ScLa<sub>3</sub>O<sub>6</sub> (R-3, #148) by r2SCAN+rVV10 => net magnetic moment 0.0 μB per atom
Al<sub>3</sub>Y<sub>2</sub> (Immm, #71) by r²SCAN => mean energy of a set of vacancies 1.61 eV
NiNbSi (Pnma, #62) by r²SCAN => net magnetic moment 0.0 μB per atom
Al<sub>7</sub>Cu<sub>4</sub>LuO<sub>16</sub> (P2/m, #10) by r2SCAN+U => net magnetic moment 0.0 μB per atom
NiWSi(012) surface (Pnma, #62), spin-paired calculation by r²SCAN => surface energy 2.5 J/m²
Sn<sub>24</sub>Ge<sub>7</sub>SiO<sub>40</sub> (P1, #1) by r2SCANh => calculated band gap 2.4 eV
BiLaTe(001) surface (P4/nmm, #129) by RPBE => adsorption energy of H by RPBE 0.60 eV, adsorption energy of OH by RPBE 0.05 eV, adsorption energy of H less that of OH by RPBE 0.56 eV
AuPd<sub>4</sub>B (C2/c, #15) by r²SCAN => shear modulus 47 GPa, Young's modulus 130 GPa
Cu<sub>4</sub>LaAsP<sub>2</sub> (P4/nmm, #129) by r²SCAN => formation energy -0.5 eV per atom
Ga<sub>2</sub>Mn<sub>2</sub>LuC (P4/mmm, #123) by r²SCAN => largest atomic moment 2.73 μB, magnetisation 0.00 T, size of the spin polarisation at Fermi level 0.00 %, lead of parallel spins over the best other order -44 meV per magnetic atom
LaNi2Al3 (P6/mmm), (11-20) surface, no spin by r²SCAN => surface energy 1.5 J/m²
MnGa7(BF4)8 (P1) by r²SCAN => bulk modulus 10 GPa